Formula & Case & Functional & Remark & Solution energy (taking up fluorite CeO2 and giving off monoclinic HfO2) [eV per Ce] \\
\hline
a free-standing (001) film of 6 cation layers cut from polar orthorhombic (Pca21) HfO2 & polar axis c, 1×2 cell, with 2 × (OH⁻ added on the positive face and H⁺ added on the negative face), doped with 1 Ce for Hf per 52 Å² cell, dopants in the outermost cation layer at the polarization's positive face & LDA on r2SCAN+rVV10 geometries & not checked against measurements & -0.271 \\